Simulation summary

BaSrO4 (Pmmm, No. 47); mBEEF (remark: doubtful: it includes the strain energy of another functional's geometry); energy of mixing ΔE_mix (reference states: SrO2 and BaO2, both in space group Immm): 29.44 meV/atom